Ti3Nb2N5(110) surface [I4/mmm], 8.6 Å film
functional: DFT (PBEsol)
γ_surf: 1.4 J/m²

PtCuO2(110) surface [Pmna], 8.2 Å film
functional: DFT (PBE)
remark: doubtful: it includes the strain energy of another functional's geometry
γ_surf: 1.2 J/m²

La2ScInO6 [P21/c], (010) surface, 5.9 Å film
functional: MACE-MPA-0 (machine-learned potential)
γ_surf: 1.0 J/m²

Ta2AsP [Imm2], (100) surface, 5.0 Å film
functional: PET-OMat-S (machine-learned potential)
γ_surf: 2.3 J/m²

Co3Cu3Al2(10-10) surface [R-3m], 3.5 Å film
functional: DFT (PBEsol)
γ_surf: 2.2 J/m²

C14 Be2Fe [P63/mmc], (10-10) surface, 3.6 Å film
functional: DFT (PBEsol)
γ_surf: 3.2 J/m²

Y2Sc2Si3(11-20) surface [P-6m2], 4.7 Å film
functional: CHGNet 0.3.0 (machine-learned potential)
γ_surf: 0.8 J/m²

HfZrS4(100) surface [I-4m2], 5.1 Å film
functional: DFT (PBE)
γ_surf: 0.2 J/m²

Co2GeSi [P21], (100) surface, 4.5 Å film
functional: PET-OMat-S (machine-learned potential)
γ_surf: 1.4 J/m²

Pb4SnS2Te3(11-20) surface [R-3m], 6.6 Å film
functional: BLYP
remark: doubtful: it includes the strain energy of another functional's geometry
γ_surf: 0.4 J/m²

TiSi3C4 [P3m1], (11-20) surface, 7.8 Å film
functional: AM05
remark: doubtful: it includes the strain energy of another functional's geometry
γ_surf: 2.4 J/m²

Ni(111) surface, 6.0 Å film
functional: AM05
γ_surf: 2.7 J/m²
experimental value: Ni (Fm-3m): mean surface energy 2.385 J/m² (high temperature, printed temperature unit doubtful)

Heusler ScCu2In(110) surface [Fm-3m], 9.1 Å film
functional: DFT (r2SCAN)
remark: doubtful: it includes the strain energy of another functional's geometry
γ_surf: 1.4 J/m²

D022 VNi3(100) surface, 5.2 Å film
functional: MEAM (force field)
γ_surf: 2.1 J/m²

MnP-type NiSi [Pnma], (100) surface, 5.1 Å film
functional: DFT (LDA)
remark: doubtful: it includes the strain energy of another functional's geometry
γ_surf: 2.6 J/m²

InGaO3(0001) surface [R-3], 14.1 Å film
functional: PET-OMAD-S (machine-learned potential)
γ_surf: 1.2 J/m²

In3Cu5O4(100) surface [P2], 4.5 Å film
functional: SevenNet-0 (machine-learned potential)
γ_surf: 0.6 J/m²

Hg2Zn2Se2TeS(11-20) surface [R3m], 10.7 Å film
functional: PET-OMAD-S (machine-learned potential)
γ_surf: 0.2 J/m²

ScTlS2(11-20) surface [P63/mmc], 7.6 Å film
functional: DFT (r2SCAN)
remark: doubtful: it includes the strain energy of another functional's geometry
γ_surf: 0.6 J/m²

AuSe [C2/m], (010) surface, 5.6 Å film
functional: DFT (r2SCAN)
remark: doubtful: it includes the strain energy of another functional's geometry
γ_surf: 0.8 J/m²

CoCuSi4(11-20) surface [R-3m], 7.8 Å film
functional: DFT (PBEsol)
remark: doubtful: it includes the strain energy of another functional's geometry
γ_surf: 1.4 J/m²

HfTiSi2(010) surface [Pmc21], 15.4 Å film
functional: DFT (PBE)
γ_surf: 2.4 J/m²

cubic BAs [F-43m], (110) surface, 8.4 Å film
functional: LAK
remark: doubtful: it includes the strain energy of another functional's geometry
γ_surf: 1.6 J/m²

molybdomenite (PbSeO3), (001) surface, 6.4 Å film
functional: PET-OMat-S (machine-learned potential)
γ_surf: 0.1 J/m²